Si(100)-(2×1), with one OH and one H on each dimer, and every OH on the same side of the row, Mo atom (in C12H31MoN4; bonded to 4 N, and to O of the surface) of reacted Mo(NtBu)2(NMe2)2 (turned into C12H31MoN4 (with H from the slab, on O)), coverage 0.42 per nm² by HSE06 ΔSCF on r²SCAN+rVV10 geometries (remark: its lab check passed, but had no case like this; the surface is metastable, as it has a lower form; its calibration, in a metal, may not carry over; other products may be lower; less sure, as electrons probably drifted into a level that the hole pulls down; less sure for a transition metal in a compound) → Mo 3d5/2 binding energy (referenced to the vacuum level of the adsorbate-free surface, calibrated to one measured line) 235.64 eV
clean Ag(111), Mo atom (in Cl4Mo; bonded to 4 Cl, and to 2 Ag of the surface) of the adsorbed product of the step MoCl5 → MoCl4* + Cl*, coverage 0.87 per nm² by PBEsol ΔSCF on r²SCAN+rVV10 geometries (remark: its lab check passed, but had no case like this; may be in another magnetic state; its calibration, in a metal, may not carry over; the product may have lower forms; less sure for a transition metal in a compound) → Mo 3d5/2 core-level binding energy relative to EF (calibrated against one experimental peak) 227.23 eV